DFT results

Compound  Space group  Method  Remark  Enthalpy of mixing ΔH_mix from the Pmmn end members ScInN₂ and ScAlN₂ [meV atom⁻¹]
Sc₂AlInN₄  Pmm2  revPBE  doubtful: it includes the strain energy of another functional's geometry  61.99